First-principles data

6-coordinate surface site on α-AlF3(01-12), reaction Al(C2H5)* + 2 F* → Al vacancy + AlF2(C2H5)(g) at a top Al atom (originally bonded to 6 F), cell area 1.92 nm² by rev-vdW-DF2//r2SCAN+rVV10 (remark: not checked against measurements) -> desorption energy (E_des) of the etch product 4.52 eV